SnGeO4 [I-4m2, #119], at 15 GPa by DSH => calculated minimum direct band gap 6.042 eV
Ti3P [Pm-3n] by PBEsol => near-Fermi-level density of states (DOS, window half-width ≈ 0.2 eV) 1.405 states/eV per atom
Sn5Pb3O12 [P1, #1] by r²SCAN (remark: doubtful) => mh* (harmonic average over directions) 1.487 m_e
YLa [P-6m2, #187] by MN15-L => near-Fermi-level density of states (DOS, window half-width ≈ 0.2 eV) 2.002 states/eV per atom, average electron speed at the Fermi level 2.713 10⁵ m/s
CaMgInZn3 [I4/mmm, #139] by rMS-RPBEl => ΔEf -0.10 eV per atom
In4Bi3SbS4 [P1, #1] by r2SCAN+D3(BJ) => ΔEf -0.47 eV per atom
MgSrZn2O4 [I-42m, #121] by PBEsol on HSE06 bands + SOC => mean mobility of electrons over crystal directions at 300 K 146.5 cm² V⁻¹ s⁻¹, basal-plane component of the electron mobility tensor at 300 K 160.6 cm² V⁻¹ s⁻¹, c-axis electron mobility at 300 K 118.3 cm² V⁻¹ s⁻¹
Sc6InYN8 [R3m, #160] by r²SCAN => volume per atom 11.9 Å^3/atom
In2AlGaSe4 [C2, #5] by r²SCAN => electron effective mass 0.36 m_e
BaCuSn2Ge [I4mm, #107] by SevenNet-0 (machine-learned potential) => elastic stiffness constant C44 11.82 GPa, maximum zone-centre phonon frequency ω_max of the modelled cell 171.2 cm-1, alloy formation enthalpy from the I4mm parent compounds BaCuSn3 and BaCuGe3 -6.529 meV atom⁻¹, Hill-averaged Poisson ratio 0.386, longitudinal wave velocity of the polycrystalline aggregate 3.142 km s⁻¹, polycrystalline transverse sound velocity 1.353 km s⁻¹
Ba2Sb [I4/mmm] by PBEsol => volume per atom 41.0 Å^3/atom
Al6PAs5 [C222, #21] by HLE17 => mh* (harmonic average over directions) 0.308 m_e
In5NP3As [Imm2, #44] by PET-OMAD-S (machine-learned potential) => compression modulus 72 GPa
MgCa3O4 [P-43m, #215] by r²SCAN => calculated density 2.694 g/cc, average nearest-neighbor distance 2.110 Å, unit-cell edge length a 5.047 Å, ⟨dNN⟩ (Ca site, 4-fold coordination) 2.242 Å
LaAg2Si2 [I4/mmm] by SevenNet-l3i5 (machine-learned potential) => ΔEf -0.47 eV per atom
Mg2CdSc6In3 [C2/m, #12], +1.2% isotropic strain within the (100) plane by HISS => volume per atom 22.7 Å^3/atom
CoGe2 [Fm-3m, #225] by mBEEF (remark: doubtful: it includes the strain energy of another functional's geometry) => ΔE relative to I4/mcm -67.41 meV atom⁻¹
H-phase Ti2AlC by TM => volume per atom 13.7 Å^3/atom
Hf2Ti2Se3S5 [P1, #1] by HSE06 (remark: doubtful: it includes the strain energy of another functional's geometry) => ΔEf -1.51 eV per atom
PbS [P2_1/m, #11], at 3 GPa by HSE06 => min. optical phonon freq. at Γ (imag. as negative) 38.03 cm-1
Mg6ZrO8 [Fm-3m] by PET-OMAD-S+D3(BJ) (machine-learned potential) => GH 97.83 GPa, VRH-averaged elastic modulus E 236.6 GPa, elastic stiffness constant C11 234.8 GPa, elastic stiffness constant C12 85.95 GPa, elastic stiffness constant C44 117.5 GPa, Hill-averaged Poisson ratio 0.209
CuZnScSe3 [Cm, #8], with the lattice vectors of CuZnGaSe3 by r²SCAN (remark: without LO-TO splitting) => highest-frequency Γ mode without LO–TO splitting 319 cm-1
AgHg2InSe3S [Cm, #8] by PBEsol => GH 14.69 GPa, VRH-averaged elastic modulus E 40.39 GPa, Hill-averaged Poisson ratio 0.374, longitudinal wave velocity of the polycrystalline aggregate 3.272 km s⁻¹, polycrystalline transverse sound velocity 1.466 km s⁻¹, θD^el 163.9 K
Pd2Cu3 [C2/m] by EAM (force field) => volume per atom 13.2 Å^3/atom
In3Al3P5N [P3m1] by PET-MAD-S 1.6 (machine-learned potential) (remark: without LO-TO splitting) => highest-frequency Γ mode without LO–TO splitting 710 cm-1
Pb2ZnSnS4 [Pmm2, #25] by PET-OMAD-S (machine-learned potential) => volume per atom 22.8 Å^3/atom
Ca2S3O3 [C2, #5] by r2SCAN+D3(BJ)-ATM => calculated energy band gap 1.18 eV
LuSc3GaN5 [R3m, #160] by r²SCAN => volume per atom 11.4 Å^3/atom
PdCuAsSe [P4/nmm, #129] by SCAN (remark: doubtful: it includes the strain energy of another functional's geometry) => ΔEf -0.11 eV per atom
Zn4Si3GeN8 [P1] by PBEsol => volume per atom 10.5 Å^3/atom
RbCsK3F5 [Cm, #8] by GW (G0W0@PBE) => calculated energy band gap 8.98 eV
MgTiF6 [Fm-3m, #225], with the lattice vectors of MgZrF6 by HSE06 => calculated energy band gap 6.62 eV